Simulation summary

Compound, Symmetry, System, Theory, Remark, Result
CsLi2H3O3, "P2_1/m, No. 11", -, mTASK, -, calculated maximum bandgap in the neighbourhood of the Fermi energy 7.898 eV; calculated energy gap between occupied and unoccupied states 7.898 eV
LaGe3, R-3m, -, hybrid DFT (HSE06), -, compression modulus 71 GPa
Ta2Sn, I4/mmm, "(001) surface, 9.0 Å film", hybrid DFT (HSE06), -, calculated band-gap energy 0.0 eV
AlGeO3, P-31m, "(11-20) surface, 4.8 Å film", r2SCAN+D3(BJ)-ATM, -, electron affinity (EA) 5.1 eV
SiGe, "Cmc2_1, No. 36", "substitutional As impurity at the Ge site (As(Ge)) (next to 3 Ge and 1 Si), 1 out of 18", DFT (r2SCAN), -, energy of substitution 0.4 eV
Ti3Mo2Zn, "P4/mmm, No. 123", -, r2SCAN+SOC, "doubtful: the average over energy may be far from the value at the Fermi level itself, and can even change the other way", density of states within about 0.2 eV of the Fermi energy 1.128 states/eV per atom
Ba4Ag2Ga, "R-3m, No. 166", "neutral Ag antisite on the Ga site (Ag(Ga)), 28-site supercell", DFT (PBEsol), -, density of states within about 0.4 eV of the Fermi energy 0.833 states/eV per atom
LaCrF6, Fm-3m, "(001) surface, 8.4 Å film", HSE12s, -, largest local spin magnetic moment μ_spin 2.498 μ_B
Sn2Pb3Se5S, "C2/m, No. 12", -, hybrid DFT (HSE06), doubtful: it includes the strain energy of another functional's geometry, "E_mix (ref. Sn5Se5S and Pb5Se5S, both C2/m) -51.64 meV per atom"
Hf3Rh2CuGaAl2, Cm, "neutral Hf vacancy (site 2 of 2), 27-atom cell", vdW-DF-cx, -, density of states within about 0.4 eV of the Fermi energy 0.491 states/eV per atom
MnB2SnO6, R-3, -, DFT (PBEsol), -, largest local spin magnetic moment μ_spin 4.346 μ_B
Ni3Si4, "C2/m, No. 12", -, r2SCAN+rVV10, -, average volume per atom 12 A^3/atom
Li2CdSiO4, Pmn21, "In substituting for Si, 1 in 4", PBEsol+D3(BJ), doubtful: it includes the strain energy of another functional's geometry, energy of substitution 7.7 eV
Hf5ZrRu6, Cmmm, "neutral Zr-on-Hf antisite (site 3 of 3), 36-atom cell", DFT (r2SCAN), -, density of states within about 0.4 eV of the Fermi energy 0.234 states/eV per atom
Co3Pd, "P4/mmm, No. 123", "substitutional Au impurity at the Pd site (Au(Pd)), 1 out of 8", DFT (r2SCAN), -, density of states within about 0.4 eV of the Fermi energy 0.799 states/eV per atom; spin polarization ratio near the Fermi energy -65.52 %; total spin magnetic moment of the cell 47.31 μ_B; largest local spin magnetic moment μ_spin 2.005 μ_B
Cs2Sr2PAs, "P4mm, No. 99", "neutral vacancy on the Sr sublattice (V(Sr)), 24-site supercell", PBEsol+SOC, -, total spin magnetic moment of the cell 1.952 μ_B; largest local spin magnetic moment μ_spin 0.160 μ_B; maximum absolute local orbital moment 0.020 μ_B
VSn2Se6, P-31m, "sheet, 1 layer", DFT (LDA), -, calculated band-gap energy 0.0 eV
VMo, Pm-3m, "(110) surface, 12.9 Å film", DFT (LDA), doubtful: it includes the strain energy of another functional's geometry, specific surface energy 3.2 J/m^2
Rh4Ni5(100), "I4/mmm, No. 139", 7.7-Å-thick slab, SevenNet-0 (machine-learned potential), -, specific surface energy 2.3 J/m^2
La2Cd2PSbO2, "P4mm, No. 99", "substitutional Sn impurity at the Sb site (Sn(Sb)), 1 out of 4", DFT (r2SCAN), doubtful, total spin magnetic moment of the cell 0.333 μ_B; largest local spin magnetic moment μ_spin 0.079 μ_B
HfCuGe2(101), "P4/nmm, No. 129", 10.4-Å-thick slab, hybrid DFT (HSE06), -, density of states within about 0.2 eV of the Fermi energy 0.332 states/eV per atom
δ′-dititanium nitride(101), "I4_1/amd, No. 141", 3.7-Å-thick slab, HISS, "doubtful: the k-mesh, or the interpolation on it, may be too coarse", E_vac − EF 2.7 eV
SrTa4O11, "P6_322, No. 182", "substitutional Nb impurity at the Ta site (Nb(Ta)) (site 2 of 2), 1 out of 8", PBEsol+DMFT, -, largest persistent d-electron local moment in the paramagnet 0.000 μ_B; largest instantaneous d-shell magnetic moment 1.349 μ_B
Fe2InGa3Se8, "C2, No. 5", -, DFT (PBEsol), -, mass per unit volume 5.255 g/cc; mean nearest-neighbour distance 2.415 angstrom; a-axis length 7.778 angstrom; b 11.14 angstrom; unit-cell parameter c 7.784 angstrom; cell angle beta (conventional cell) 90.01 degrees